r2SCAN gives AgH₆Sb in I4/mmm an electronic DOS in a window of about ±0.4 eV centered on the Fermi energy of 0.120 states/eV per atom.
r²SCAN+SOC gives GeMoPt in Pnma an electronic DOS in a window of about ±0.4 eV centered on the Fermi energy of 0.671 states/eV per atom.
rev-vdW-DF2 predicts that In₈Se₃ in R3̄m has an electronic DOS in a window of about ±0.4 eV centered on the Fermi energy of 0.424 states/eV per atom.
HSE06 gives Ba2SrFe3O9 in P-3m1 (+1.5% shear strain between [11-20] and [1-100]) (remark: doubtful: the cells may differ in a second way, such as a distortion that only some of them made, so their differences needn't come from the stated change) an electronic DOS in a window of about ±0.4 eV centered on the Fermi energy of 0.075 states/eV per atom, an electron spin polarization in an energy window around E_F of 98.30 % and a highest spin magnetic moment among all atomic sites of 3.635 μB.
r2SCAN predicts that Co₂IrNi₈ in C2/m (-3% [010] uniaxial strain, lateral dimensions fixed) has an electronic DOS in a window of about ±0.4 eV centered on the Fermi energy of 0.981 states/eV per atom, an electron spin polarization in an energy window around E_F of -62.60 % and a highest spin magnetic moment among all atomic sites of 1.946 μB.
r2SCAN predicts that BaPdAgBiSb in Pma2 (at 1.5 GPa) has an electronic DOS in a window of about ±0.4 eV centered on the Fermi energy of 0.384 states/eV per atom.
PBEsol predicts that Al₂GaLa₂Sn in P6̄m2 (P6̄m2 configuration, 62% heteroatomic pairs) has an electronic DOS in a window of about ±0.4 eV centered on the Fermi energy of 0.472 states/eV per atom and a total energy with respect to the P6̄m2 configuration with 25% unlike-atom pairs of -18.32 meV atom⁻¹.
PBEsol gives Cr4FeCoAl6 in Amm2 (on the lattice of FeRu4CoAl6) an electronic DOS in a window of about ±0.4 eV centered on the Fermi energy of 0.623 states/eV per atom, an electron spin polarization in an energy window around E_F of -26.13 % and a highest spin magnetic moment among all atomic sites of 2.453 μB.